| Compound | Symmetry | System | Method | Remark | Result |
|---|---|---|---|---|---|
| Na<sub>2</sub>ZnS<sub>2</sub> | Ibam | neutral V<sub>Zn</sub>, Zn-rich | DFT (r2SCAN) | - | ΔM<sub>net</sub> 0.0 Bohr magnetons |
| Ti6Al2N | P-3m1 | (10-11) surface, ending in 2 Ti over TiAl | DFT (r2SCAN) | - | directionally averaged tensile surface stress 0.7 N/m |
| Ba<sub>2</sub>TiS<sub>4</sub> | P2<sub>1</sub>/m | N<sub>S</sub>, Wyckoff position 4f (-0.01, 0.01, 0.72) | r2SCAN+rVV10 with HSE06 band edges | - | no. of unpaired electrons for defect charge +2 1; no. of unpaired electrons for defect charge +1 0.00; no. of unpaired electrons for defect charge -1 0.00 |
| hexagonal close-packed rhenium | - | dilute Hf impurity | DFT (r2SCAN) | it replaces Re | solution energy relative to the elemental solute 0.70 eV; enthalpy of dissolution per solute atom at saturation 2.38 eV; change in volume on solute incorporation 6.3 Å³ per solute atom; strongest solute–vacancy binding energy among neighboring sites 0.51 eV |
| Cd2ZnTe3 | Cc | Li on Cd's site, site 4a at 0 0.08 0 | r2SCAN+rVV10 with HSE06 band edges | - | charge-state transition level (0/−1) referenced to the VBM 0.05 eV; charge-state transition level (0/−1) under the CBM 1.71 eV |
| RbSn<sub>2</sub>Cl<sub>5</sub> | I4/mcm | neutral V<sub>Cl</sub>, Wyckoff position 16l (0.17, 0.67, 0.37), in the Cl-rich limit | r2SCAN+rVV10 | - | E<sub>form</sub> 3.33 eV |
| BiIn<sub>2</sub>GaS<sub>6</sub>(001) surface | P2<sub>1</sub>/m | top layer S, then S and Bi, from the bulk band edges | r2SCAN+rVV10 | - | electron affinity 4.11 eV |
| Sr<sub>4</sub>HfO<sub>6</sub>(10-11) surface | R-3c | top layer O, then 2 Sr, from the bulk band edges | DFT (r2SCAN) | - | electron affinity -0.51 eV |